First-principles data

crystal, symmetry, system, method, remark, result
free pair of neutral silicon and phosphorus atoms, -, "ΔE = E_pair − ΣE_atom, lowest electronic state identified", scalar-relativistic LDA, not checked against measurements, interatomic potential at 0.9 Å 81.24 eV; interatomic potential at 1 Å 54.60 eV; interatomic potential at 1.1 Å 36.16 eV; interatomic potential at 1.2 Å 22.73 eV; interatomic potential at 1.3 Å 12.97 eV; interatomic potential at 1.4 Å 6.120 eV
gas-phase reaction BMe2(nBu) → BMe2 + nBu, -, -, a collision-limit estimate on CCSD(T)//PBE0-D3(BJ), not checked against measurements, upper limit of log10 k∞ (k∞ in s⁻¹) at 200 °C -26.2; upper limit of log10 k∞ (k∞ in s⁻¹) at 300 °C -18.1; upper limit of log10 k∞ (k∞ in s⁻¹) at 400 °C -12.4
free pair of neutral rhodium and tungsten atoms, -, lowest-lying electronic state obtained, scalar-relativistic r2SCAN, -, highest occupied molecular orbital (HOMO) energy at r = 0.9 Å -4.19 eV; highest occupied molecular orbital (HOMO) energy at r = 1 Å -4.46 eV; highest occupied molecular orbital (HOMO) energy at r = 1.1 Å -4.08 eV; highest occupied molecular orbital (HOMO) energy at r = 1.2 Å -3.83 eV; highest occupied molecular orbital (HOMO) energy at r = 1.3 Å -3.85 eV; highest occupied molecular orbital (HOMO) energy at r = 1.4 Å -3.87 eV
reaction Me-amd* + O* → CH3NC(CH3)NCH2* + OH* on Ru(10-11), -, "Me-amd: N,N'-dimethylacetamidinate", RPBE//rev-vdW-DF2, not checked against measurements, ΔEr (each adsorbed species calculated separately) 0.22 eV
C5H7O2* (acac) → CH3CCHC(CH3)O* + O* on mixed Co/Si-terminated CoSi(100), -, acac: acetylacetonate, optB88-vdW//rev-vdW-DF2, not checked against measurements, ΔEr (each adsorbed species calculated separately) -0.04 eV
clean Si(100)-p(2×2) buckled-dimer surface after addition of 1.7 HF per nm², -, "recoil ejection of H from the surface, momentum imparted along the outward normal to H lying 0.07 Å below the uppermost atom and held to the surface by 1 H-Si bond, 1.18 nm² surface cell at 0 K", PBEsol on r2SCAN geometries, the same calculation in r2SCAN missed its lab check on differences between elements' cohesive energies, frozen-geometry removal energy E_rem of neutral H 3.47 eV
Σ5 (210)[001] symmetric tilt grain boundary in bcc Fe, -, -, DFT (r2SCAN), this method missed its lab check; r2SCAN probably overstates its magnetism, EGB 1.425 J m⁻²; grain boundary excess volume per unit area 0.33 Å
ZrN, Fm-3m, "Cu migration by the vacancy mechanism, on Zr's site, paired with a vacancy of Zr", optB86b-vdW on r2SCAN geometries, the same calculation in r2SCAN missed its lab check, activation energy of diffusion at a fixed vacancy concentration 2.89 eV